Simulation summary

HSE06 run on MgHgSe2 [P3m1], Li on Mg's site finished: transition level above valence band (0/-1) = 0.06 eV, transition level below conduction band (0/-1) = 1.08 eV
r2SCAN with HSE06 band edges run on monoclinic BaO10Sc2Si3 [P2_1/m], Ba on the Sc site (remark: further charges may be stable) finished: unpaired electrons (charge 0) = 1, unpaired electrons (charge -1) = 0.00
DD-RSH-CAM run on anatase (titania), substitutional La on the Ti site finished: transition level above valence band (0/-1) = 1.99 eV, transition level below conduction band (0/-1) = 2.65 eV
r2SCAN run on tetragonal Ba3O6Sc2 [I4/mmm], neutral vacant Sc site, under scandium-rich conditions finished: unrelaxed formation energy = 14.84 eV